{"formula": "AsSbI6", "sg": "R3", "case": "2D slab, 1 layer thick", "xc": "PBE+D3(BJ)", "computed minimum direct band gap [eV]": 2.144}
{"formula": "CsCl-type CsI", "case": "(110) surface, film thickness 15.9 Å", "xc": "RPBE+D3(BJ)", "remark": "doubtful: it includes the strain energy of another functional's geometry", "surface energy γ [J/m2]": 0.45}
{"formula": "SrZn2N2", "sg": "P-3m1", "case": "(11-20) surface, film thickness 7.1 Å", "xc": "PBE", "ionization potential (IP) [eV]": 3.46}
{"formula": "TiCo4Al", "sg": "F-43m", "xc": "optB86b-vdW", "density of electronic states g(E) within roughly 0.4 eV on either side of the Fermi level [states/eV per atom]": 1.305}
{"formula": "GeSi5", "sg": "Pm", "xc": "PBEsol", "unit cell dimension a [angstrom]": 6.706, "b-axis length [angstrom]": 3.876, "unit-cell edge length c [angstrom]": 9.485, "conventional unit cell angle β [degrees]": 90.03}
{"formula": "VNbO4", "sg": "I41md", "case": "(110) surface, film thickness 4.7 Å", "xc": "r2SCAN", "ionization potential (IP) [eV]": 5.63}
{"formula": "ordered In0.2Ga0.2Al0.6As", "sg": "R3m", "case": "(11-20) surface, film thickness 4.1 Å", "xc": "LDA", "remark": "doubtful: it includes the strain energy of another functional's geometry", "surface energy γ [J/m2]": 0.65}
{"formula": "Ge5Si3", "sg": "Pmm2", "case": "Ga substituting for Ge (next to 4 Ge), 1 in 20", "xc": "PBEsol", "substitution energy [eV]": 0.15}
{"formula": "InGaAlP3", "sg": "P3m1", "xc": "PET-OMAD-S+D3(BJ) (machine-learned potential)", "formation energy per atom [eV atom⁻¹]": -0.32}
{"formula": "AuSe", "case": "(010) surface slab, roughly 8 Å in thickness, outermost Au sites occupied by Ag", "xc": "HSEsol", "conduction band minimum below the vacuum level [eV]": 4.35}
{"formula": "ordered PbZr0.5Ti0.5O3", "sg": "R3m", "xc": "PBEsol", "formation energy per atom [eV atom⁻¹]": -2.49}
{"formula": "NaCl-type AlAs", "case": "(001) surface, film thickness 13.3 Å", "xc": "PBE", "density of electronic states g(E) within roughly 0.2 eV on either side of the Fermi level [states/eV per atom]": 0.414}